Within DFT (r2SCAN), Na2Mn2TiSe6 (C2/m) is found to have a heat of formation of -1.09 eV/atom.
Within DFT (r2SCAN), Sr2Pt4ZnSi3 (P-4m2) is found to have a spectral position of the reflectivity minimum of 520 nm and a reflectivity at the dip wavelength of 51 %.